crystal  space group  system  functional  remark  result
trigonal RbCaSbI6  P312  (0001)-plane biaxial strain: +1.5%, cell clamped out of plane  PET-OMAD-S (machine-learned potential)  -  energy relative to the unstrained cell 1.892 meV/atom; mean in-plane stress, positive in tension 0.419 GPa
Cu3Sn  P63/mmc  +3% biaxial strain in the (11-20) plane, other dimensions held  LDA+SOC  -  density of states within about 0.2 eV of the Fermi level 0.294 states/eV per atom
Li4HF3  Pm-3m  -  r²SCAN  -  static permittivity 9.2
MgHg5SSe5  Cm  -  GGA-PBEsol  -  density of states within about 0.4 eV of the Fermi level 0.102 states/eV per atom
tetragonal MoIr2Zn  P4/mmm  -  vdW-DF-cx  without LO-TO splitting  top optical phonon 249 cm⁻¹
hexagonal Y2CN2O2  P6_3/mmc  -  HSE  -  calculated band gap 5.20 eV
tetragonal Hf2Mn  I4/mmm  with the lattice vectors of Ta2Mn  GGA-PBEsol  -  density of states within about 0.2 eV of the Fermi level 1.218 states/eV per atom; mean Fermi velocity 2.949 10⁵ m/s
monoclinic K2ZrClI3Br2  Cm  -  LDA  -  volume 33.0 Å³ per atom
cubic Mg4Co3PtSb4  P-43m  -  GGA-PBEsol  -  bulk modulus 100 GPa
tetragonal TiVCo2Bi2  P-4m2  -  GGA-PBEsol  -  elastic constant C13 86.48 GPa; elastic constant C33 236.3 GPa; elastic constant C44 32.96 GPa; largest spin moment on one atom 1.262 μB; Poisson's ratio (Hill average) 0.346; longitudinal speed of sound in a polycrystal 4.422 km/s
hexagonal Cd2MnTe3  P6_3mc  -  HISS  not the ground state  net moment 0.83 μB per atom
cubic ordered Zr0.75Ti0.25O2  P-43m  +0.8% biaxial strain parallel to (001)  rigid-ion Morse (force field)  -  volume 11.2 Å³ per atom
Ca3SrNb2O9  P-3m1  -  r2SCAN+D3(BJ)  -  volume 14.9 Å³ per atom
rhombohedral ZnIn2PbCl6  R3  -  GGA-PBEsol  -  hole mass (harmonic mean over directions) 2.044 m_e; shear modulus (Hill average) 4.51 GPa; Young's modulus (Hill average) 12.75 GPa; elastic constant C11 42.21 GPa; elastic constant C12 35.12 GPa
tetragonal RbHI2  I4/mcm  -  r²SCAN  -  mean electron mass 0.73 electron masses
orthorhombic CaZnAuAl  Cmc2_1  -  GGA-PBEsol  -  bulk modulus 73 GPa